At the r²SCAN+rVV10 level, Nb3Cl8 (space group R-3m) shows a m$_{e}$* (DOS) of 10 m_0, a conduction band effective density of states N$_{c}$ at 300 K of 7.9e+20 cm⁻³, an energy offset of the next same-spin conduction band of 0.27 eV, a hole effective mass of 4.0 m_0, a hole density-of-states effective mass of 3.2 m_0 and a valence band effective density of states N$_{v}$ at 300 K of 1.4e+20 cm⁻³.

At the r²SCAN+rVV10 level, Na$_{6}$SnI$_{8}$ (space group #225) shows a m$_{e}$* (DOS) of 1.4 m_0, a conduction band effective density of states N$_{c}$ at 300 K of 4e+19 cm⁻³, a splitting between the lowest and second-lowest conduction bands of 0.60 eV, a hole effective mass of 1.7 m_0, a hole density-of-states effective mass of 6.5 m_0 and a valence band effective density of states N$_{v}$ at 300 K of 4.1e+20 cm⁻³.

According to r²SCAN+rVV10, ordered Hg$_{0.5}$Zn$_{0.5}$Te (space group #160) has a m$_{e}$* (DOS) of 0.045 m_0, a conduction band effective density of states N$_{c}$ at 300 K of 2.4e+17 cm⁻³, a splitting between the lowest and second-lowest conduction bands of 1.07 eV, a hole effective mass of 0.41 m_0, a hole density-of-states effective mass of 0.99 m_0 and a valence band effective density of states N$_{v}$ at 300 K of 2.5e+19 cm⁻³.

According to r²SCAN+rVV10, C$_{15}$H$_{8}$Cl$_{5}$NO (space group #2) has a m$_{e}$* (DOS) of 4.7 m_0, a conduction band effective density of states N$_{c}$ at 300 K of 2.6e+20 cm⁻³, a splitting between the lowest and second-lowest conduction bands of 0.02 eV, a hole effective mass of 40 m_0, a hole density-of-states effective mass of 12 m_0 and a valence band effective density of states N$_{v}$ at 300 K of 1e+21 cm⁻³.

According to r²SCAN+rVV10, CdSnAsP (space group #24) has a m$_{e}$* (DOS) of 0.041 m_0, a conduction band effective density of states N$_{c}$ at 300 K of 2.1e+17 cm⁻³, a splitting between the lowest and second-lowest conduction bands of 1.15 eV, a hole effective mass of 0.36 m_0, a hole density-of-states effective mass of 0.50 m_0 and a valence band effective density of states N$_{v}$ at 300 K of 8.9e+18 cm⁻³.

According to r2SCAN, tetragonal LaOF (space group P4/nmm) has a m$_{e}$* (DOS) of 9.2 m_0, a conduction band effective density of states N$_{c}$ at 300 K of 7e+20 cm⁻³, a splitting between the lowest and second-lowest conduction bands of 0.00 eV, a hole effective mass of 2.5 m_0, a hole density-of-states effective mass of 8.1 m_0 and a valence band effective density of states N$_{v}$ at 300 K of 5.8e+20 cm⁻³.

At the r²SCAN+rVV10 level, Cs$_{2}$ZrAs$_{2}$ (space group #72) shows a m$_{e}$* (DOS) of 2.3 m_0, a conduction band effective density of states N$_{c}$ at 300 K of 8.6e+19 cm⁻³, a splitting between the lowest and second-lowest conduction bands of 0.01 eV, a hole effective mass of 0.44 m_0, a hole density-of-states effective mass of 0.68 m_0 and a valence band effective density of states N$_{v}$ at 300 K of 1.4e+19 cm⁻³.

At the r²SCAN+rVV10 level, Ag(NH3)I (space group P21/m) shows a m$_{e}$* (DOS) of 0.33 m_0, a conduction band effective density of states N$_{c}$ at 300 K of 4.8e+18 cm⁻³, a splitting between the lowest and second-lowest conduction bands of 1.41 eV, a hole effective mass of 1.5 m_0, a hole density-of-states effective mass of 4.2 m_0 and a valence band effective density of states N$_{v}$ at 300 K of 2.2e+20 cm⁻³.

According to r²SCAN+rVV10, K$_{2}$CaCu$_{2}$Cl$_{6}$ (space group #12) has a m$_{e}$* (DOS) of 0.52 m_0, a conduction band effective density of states N$_{c}$ at 300 K of 9.4e+18 cm⁻³, a splitting between the lowest and second-lowest conduction bands of 0.91 eV, a hole effective mass of 4.2 m_0, a hole density-of-states effective mass of 5.4 m_0 and a valence band effective density of states N$_{v}$ at 300 K of 3.2e+20 cm⁻³.

At the r²SCAN+U level, CuCoV4O12 (space group P1) shows a m$_{e}$* (DOS) of 9.4 m_0, a conduction band effective density of states N$_{c}$ at 300 K of 7.2e+20 cm⁻³, an energy offset of the next same-spin conduction band of 1.11 eV, a hole effective mass of 20 m_0, a hole density-of-states effective mass of 12 m_0 and a valence band effective density of states N$_{v}$ at 300 K of 1.1e+21 cm⁻³.

At the r²SCAN+U level, nickel metavanadate (NiV$_{2}$O$_{6}$) (space group #136) shows a m$_{e}$* (DOS) of 2.1 m_0, a conduction band effective density of states N$_{c}$ at 300 K of 7.7e+19 cm⁻³, an energy offset of the next same-spin conduction band of 0.06 eV, a hole effective mass of 2.7 m_0, a hole density-of-states effective mass of 4.4 m_0 and a valence band effective density of states N$_{v}$ at 300 K of 2.3e+20 cm⁻³.

According to r²SCAN+rVV10, TlSbP2S6 (space group P21) has a m$_{e}$* (DOS) of 1.8 m_0, a conduction band effective density of states N$_{c}$ at 300 K of 6.2e+19 cm⁻³, a splitting between the lowest and second-lowest conduction bands of 0.01 eV, a hole effective mass of 1.9 m_0, a hole density-of-states effective mass of 2.6 m_0 and a valence band effective density of states N$_{v}$ at 300 K of 1.1e+20 cm⁻³.

At the r2SCAN level, HfRuZn$_{4}$ (space group #216) shows a m$_{e}$* (DOS) of 4.1 m_0, a conduction band effective density of states N$_{c}$ at 300 K of 2.1e+20 cm⁻³, a splitting between the lowest and second-lowest conduction bands of 0.23 eV, a hole effective mass of 0.22 m_0, a hole density-of-states effective mass of 0.68 m_0 and a valence band effective density of states N$_{v}$ at 300 K of 1.4e+19 cm⁻³.

At the r²SCAN+rVV10 level, SrAgSbTe$_{3}$ (space group #11) shows a m$_{e}$* (DOS) of 0.58 m_0, a conduction band effective density of states N$_{c}$ at 300 K of 1.1e+19 cm⁻³, a splitting between the lowest and second-lowest conduction bands of 0.27 eV, a hole effective mass of 0.84 m_0, a hole density-of-states effective mass of 2.3 m_0 and a valence band effective density of states N$_{v}$ at 300 K of 8.6e+19 cm⁻³.

According to r²SCAN+rVV10, NaPbAs (space group #186) has a m$_{e}$* (DOS) of 0.89 m_0, a conduction band effective density of states N$_{c}$ at 300 K of 2.1e+19 cm⁻³, a splitting between the lowest and second-lowest conduction bands of 1.17 eV, a hole effective mass of 0.35 m_0, a hole density-of-states effective mass of 1.3 m_0 and a valence band effective density of states N$_{v}$ at 300 K of 3.6e+19 cm⁻³.

According to r2SCAN, NaBaNdGe$_{3}$O$_{9}$ (space group #19) has a m$_{e}$* (DOS) of 0.45 m_0, a conduction band effective density of states N$_{c}$ at 300 K of 7.5e+18 cm⁻³, a splitting between the lowest and second-lowest conduction bands of 0.75 eV, a hole effective mass of 21 m_0, a hole density-of-states effective mass of 14 m_0 and a valence band effective density of states N$_{v}$ at 300 K of 1.3e+21 cm⁻³.

At the r²SCAN+rVV10 level, Ga3AsTe3 (space group Pmn21) shows a m$_{e}$* (DOS) of 0.42 m_0, a conduction band effective density of states N$_{c}$ at 300 K of 6.9e+18 cm⁻³, a splitting between the lowest and second-lowest conduction bands of 0.00 eV, a hole effective mass of 0.52 m_0, a hole density-of-states effective mass of 1.2 m_0 and a valence band effective density of states N$_{v}$ at 300 K of 3.1e+19 cm⁻³.

At the r²SCAN+U+rVV10 level, TlGe$_{2}$VBr$_{8}$ (space group #147) shows a m$_{e}$* (DOS) of 15 m_0, a conduction band effective density of states N$_{c}$ at 300 K of 1.5e+21 cm⁻³, an energy offset of the next same-spin conduction band of 1.26 eV, a hole effective mass of 4.1 m_0, a hole density-of-states effective mass of 10 m_0 and a valence band effective density of states N$_{v}$ at 300 K of 8e+20 cm⁻³.

At the r²SCAN+rVV10 level, C$_{2}$H$_{6}$ClN$_{3}$OS (space group #14) shows a m$_{e}$* (DOS) of 7.7 m_0, a conduction band effective density of states N$_{c}$ at 300 K of 5.3e+20 cm⁻³, a splitting between the lowest and second-lowest conduction bands of 0.00 eV, a hole effective mass of 3.1 m_0, a hole density-of-states effective mass of 4.8 m_0 and a valence band effective density of states N$_{v}$ at 300 K of 2.6e+20 cm⁻³.

At the r2SCAN level, AgPdSbS$_{3}$ (space group #19) shows a m$_{e}$* (DOS) of 1.8 m_0, a conduction band effective density of states N$_{c}$ at 300 K of 5.8e+19 cm⁻³, a splitting between the lowest and second-lowest conduction bands of 0.13 eV, a hole effective mass of 1.2 m_0, a hole density-of-states effective mass of 3.5 m_0 and a valence band effective density of states N$_{v}$ at 300 K of 1.6e+20 cm⁻³.

At the r²SCAN+U level, CoAsO4 (space group I41md) shows a m$_{e}$* (DOS) of 0.87 m_0, a conduction band effective density of states N$_{c}$ at 300 K of 2e+19 cm⁻³, a splitting between the lowest and second-lowest conduction bands of 0.00 eV, a hole effective mass of 3.9 m_0, a hole density-of-states effective mass of 5.7 m_0 and a valence band effective density of states N$_{v}$ at 300 K of 3.4e+20 cm⁻³.

At the r²SCAN+rVV10 level, TlIn5Br6 (space group C2/m) shows a m$_{e}$* (DOS) of 0.70 m_0, a conduction band effective density of states N$_{c}$ at 300 K of 1.5e+19 cm⁻³, a splitting between the lowest and second-lowest conduction bands of 0.97 eV, a hole effective mass of 0.32 m_0, a hole density-of-states effective mass of 0.68 m_0 and a valence band effective density of states N$_{v}$ at 300 K of 1.4e+19 cm⁻³.

According to r²SCAN+U, BaSr$_{2}$CoO$_{5}$ (space group #140) has a m$_{e}$* (DOS) of 8.6 m_0, a conduction band effective density of states N$_{c}$ at 300 K of 6.4e+20 cm⁻³, an energy offset of the next same-spin conduction band of 0.00 eV, a hole effective mass of 1.4 m_0, a hole density-of-states effective mass of 5.0 m_0 and a valence band effective density of states N$_{v}$ at 300 K of 2.8e+20 cm⁻³.

At the r2SCAN level, K2SrPuO4 (space group P2/m) shows a m$_{e}$* (DOS) of 5.3 m_0, a conduction band effective density of states N$_{c}$ at 300 K of 3e+20 cm⁻³, an energy offset of the next same-spin conduction band of 0.02 eV, a hole effective mass of 20 m_0, a hole density-of-states effective mass of 12 m_0 and a valence band effective density of states N$_{v}$ at 300 K of 1.1e+21 cm⁻³.